* CsFeOS in Ima2, no. 46: DFT (r2SCAN) calculated smallest direct gap 1.91 eV
* CuMn2F6 in C2/m: DFT (r2SCAN) calculated smallest direct gap 0.42 eV